An O atom (bonded to 1 In, 1 Ga and 2 Zn; to 1 Ga and 3 Zn without the defect; 3.67 Å from the defect) at interstitial H (charge +1; as a hydroxyl; nearest metals Zn at 2.4 Å, Zn at 2.4 Å, Zn at 2.5 Å, Ga at 2.6 Å and Zn at 2.6 Å) in amorphous 1:3:6 indium-gallium-zinc oxide was studied in r2SCAN meta-GGA (remark: not checked against measurements; a learned potential made the glass; without the cell's charged background, about 0.2 eV higher per unit of positive charge; with the core hole its sign may differ), where its initial-state O 1s core-level shift (CLS) from the mean O binding energy in the defect-free film equals 0.26 eV and its O 1s binding energy shift in the initial-state approximation, relative to the same atom without the defect equals 0.53 eV.
Within HSE06 hybrid DFT, a Cr$_\text{Ge}$ center in argutite (GeO$_2$) (charge +1, spin 1/2, about D2h symmetry, nucleus: O with 3 Ge at 1.88 to 1.90 Å, 3.44 Å from the atom with the most spin, mean of 4 alike) is found to have an a$_{iso}$(¹⁷O) of -2.46 MHz, a uniaxial hyperfine constant b of the oxygen-17 nucleus (A∥ = a + 2b) of -0.71 MHz, an e²qQ/h for ¹⁷O of 8.07 MHz, a η$_{EFG}$ of 0.13 and an integrated spin magnetization in the atom's Voronoi volume of 0.000 electrons.